First-principles data

With PET-OMat-S (machine-learned potential), we obtain for Ag1 N2 P1 [I-42d, No. 122] a lowest optical phonon at the zone centre (negative if imaginary) of 93.10 cm⁻¹, a mean lattice thermal conductivity at 300 K of 10.72 W/(m K), a lattice thermal conductivity across the c axis at 300 K of 10.69 W/(m K), a lattice thermal conductivity along the c axis at 300 K of 10.78 W/(m K) and a mean lattice thermal conductivity at 300 K with a single isotope of each element of 10.77 W/(m K). Calculations on Cu1 Pd2 Sn1 [I4/mmm, No. 139] (under biaxial strain of -4.5% in the (010) plane, other dimensions fixed) with MACE-MPA-0 (machine-learned potential) yield a lowest optical phonon at the zone centre (negative if imaginary) of 135.5 cm⁻¹. With N12, we obtain for Ag1 Cu1 In2 Te4 [I-42m, No. 121] (+1% (001) biaxial strain) a lowest optical phonon at the zone centre (negative if imaginary) of 39.27 cm⁻¹. With PBEsol, we obtain for Cd1 Hg1 Ni1 Rh1 [F-43m, No. 216] a lowest optical phonon at the zone centre (negative if imaginary) of 136.4 cm⁻¹.